First-principles data

Calculations on Sc incorporated on the Au sublattice (ScAu) in cubic purple plague [Fm$\bar{3}$m, cubic] with r²SCAN (remark: not checked against measurements) yield a solution energy of Sc relative to bulk Sc and bulk Au of 3.10 eV.
With RPBE on r²SCAN geometries, we obtain for In at an interstitial site (In$_{\mathrm{i}}$) in trigonal ditantalum nitride [P$\bar{3}$1m, trigonal] (remark: not checked against measurements) a solution energy of In relative to bulk In of 9.10 eV.